| Compound | Case | Theory | Remark | log10(k_d/s⁻¹) for desorption at 200 °C | log10(k_d/s⁻¹) for desorption at 300 °C | log10(k_d/s⁻¹) for desorption at 400 °C |
|---|---|---|---|---|---|---|
| CH3CH(CH3)NH2 on Al-terminated θ-CuAl2(001) | - | detailed balance with unit sticking on r2SCAN+rVV10//rev-vdW-DF2 | the same calculation in rev-vdW-DF2 missed its lab check on binding energies | 4.4 | 6.5 | 8.0 |
| adsorbed N2H4 on N/Ti-terminated TiN(100) | - | detailed balance with unit sticking on optB88-vdW//rev-vdW-DF2 | the same calculation in rev-vdW-DF2 missed its lab check on binding energies | 5.8 | 7.7 | 9.0 |
| CH3 adspecies on the Al termination of Al3Ti(110) | - | detailed balance with unit sticking on r2SCAN+rVV10//rev-vdW-DF2 | the same calculation in rev-vdW-DF2 missed its lab check on binding energies | -2.4 | 0.7 | 2.8 |
| chd adsorbed on Si-terminated Mo3Si(110) | chd: 1,3-cyclohexadiene | detailed balance with unit sticking on r2SCAN+rVV10//rev-vdW-DF2 | the same calculation in rev-vdW-DF2 missed its lab check on binding energies | 2.7 | 5.4 | 7.3 |
| W(110) with adsorbed NHNH | - | detailed balance with unit sticking on rev-vdW-DF2 | this method missed its lab check on binding energies | -23.1 | -16.1 | -11.1 |
| CH3Cl* on the Si-terminated hexagonal MoSi2(10-11) surface | - | detailed balance with unit sticking on optB88-vdW//rev-vdW-DF2 | the same calculation in rev-vdW-DF2 missed its lab check on binding energies | 10.6 | 11.1 | 11.5 |
| SiH3OCH(CH2N(CH3)2)(CH3) on Cu(111) | - | detailed balance with unit sticking on r2SCAN+rVV10//rev-vdW-DF2 | the same calculation in rev-vdW-DF2 missed its lab check on binding energies; some starts fell apart, so it may be short-lived | 8.5 | 9.9 | 10.8 |
| adsorbed Al(CH3)2Br on Al/Sc-terminated Al3Sc(111) | - | detailed balance with unit sticking on optB88-vdW//rev-vdW-DF2 | the same calculation in rev-vdW-DF2 missed its lab check on binding energies; some starts fell apart, so it may be short-lived | 2.0 | 4.6 | 6.5 |
| C2H4(ads) on IrSi(011) (b < a < c setting) with outermost Si layer | - | detailed balance with unit sticking on r2SCAN+rVV10//rev-vdW-DF2 | the same calculation in rev-vdW-DF2 missed its lab check on binding energies | 2.4 | 5.0 | 6.7 |
| RhF3 adsorbed on Rh(111) | - | detailed balance with unit sticking on RPBE//rev-vdW-DF2 | the same calculation in rev-vdW-DF2 missed its lab check on binding energies; some starts fell apart, so it may be short-lived | -8.1 | -3.6 | -0.5 |
| cyclo[CH2CH2CH2CHCH] adsorbed on Si-terminated C54-TiSi2(111) | - | detailed balance with unit sticking on optB88-vdW//rev-vdW-DF2 | the same calculation in rev-vdW-DF2 missed its lab check on binding energies | 10.5 | 11.7 | 12.6 |
| SiCl2 adsorbed on Si-terminated tetragonal WSi2(112) | - | detailed balance with unit sticking on rev-vdW-DF2 | this method missed its lab check on binding energies | -5.4 | -1.5 | 1.2 |
| AlH2(N(CH3)2) adsorption on Al/Ir-terminated IrAl(110) | - | detailed balance with unit sticking on optB88-vdW//rev-vdW-DF2 | the same calculation in rev-vdW-DF2 missed its lab check on binding energies; a bond is so stretched that an adsorbate may be little more than its pieces | -19.4 | -13.2 | -8.8 |
| Hacac adsorbed on Si-terminated MnP-type RhSi(011) (axes b < a < c) | Hacac: acetylacetone (enol) | detailed balance with unit sticking on optB88-vdW//rev-vdW-DF2 | the same calculation in rev-vdW-DF2 missed its lab check on binding energies | 2.6 | 5.3 | 7.2 |
| Al(CH3)I2 adspecies on the Al termination of Al3Ta(110) | - | detailed balance with unit sticking on r2SCAN+rVV10//rev-vdW-DF2 | the same calculation in rev-vdW-DF2 missed its lab check on binding energies | -6.0 | -1.9 | 0.9 |
| Ir(111) with adsorbed AlHCl2 | - | detailed balance with unit sticking on optB88-vdW//rev-vdW-DF2 | the same calculation in rev-vdW-DF2 missed its lab check on binding energies; a bond is so stretched that an adsorbate may be little more than its pieces | -14.1 | -8.7 | -5.0 |